Calculated properties

## SiH₂F₂* → SiH₂F* + F* on Si-terminated HfSi(210) (b < c < a)
RPBE//rev-vdW-DF2 results
remark: not checked against measurements
surface reaction energy ΔE, each adsorbate in its own cell: -0.09 eV

## InAl7N8 (Cm), Ce on Al's site, an ordered alloy, on the 2a site with 4 N neighbours at a mean 1.91 Å
HSE results
remark: not checked against measurements
E_ZPL (electron capture, initial charge +1): 2.29 eV
relaxation energy for electron capture in charge state +1: 0.73 eV
mean phonon energy of the q → q − 1 electron-capture transition with q = +1: 81 meV
lower bound on the Huang–Rhys factor S for electron capture in charge state +1: 9.0
classical barrier for nonradiative electron capture in the +1 charge state: 0.82 eV
free-to-bound emission peak (radiative electron capture, initial q = +1): 1.55 eV